Calculated properties

CoPtNi2Al4 (#99), (110) surface plane, 8.1 Å thin film by hybrid DFT (HSE06) (remark: doubtful: it includes the strain energy of another functional's geometry) => surface energy 1.6 J/m2